At the LAK level, AlLiCs2H6 [Fm-3m] (at the lattice parameters of Rb2LiAlH6) shows a mean electron mass of 0.48 electron masses.
According to rVV10, C3H5N3O8 [Cmc2_1] (biaxially strained by -0.5% in the (001) plane) (remark: doubtful) has a hole mass (harmonic mean over directions) of 7.943 m_e.